Computed values

indium zinc oxide (amorphous, 1 In per 5 Zn), Zn atom (bonded to 4 O; to 5 O without the defect; 2.06 Å from the defect) at an O vacancy (charge 0; the missing O was bonded to 4 Zn; nearest metals Zn at 1.7 Å, Zn at 1.9 Å, Zn at 2.1 Å, Zn at 2.8 Å and Zn at 2.9 Å) / LAK on r2SCAN geometries (remark: such values missed their lab check; a learned potential made the glass; it may ionize in a larger cell) / quadrupole coupling C_Q of ⁶⁷Zn: -12.9 MHz
amorphous oxide with a metal composition of In:Ga:Zn = 1:1:2, Zn atom (bonded to 4 O at 1.88 to 1.99 Å), pristine, quenched model 6 / LAK on r2SCAN geometries (remark: such values missed their lab check; a learned potential made the glass; the sign means little, as η is near 1) / quadrupole coupling C_Q of ⁶⁷Zn: -19.7 MHz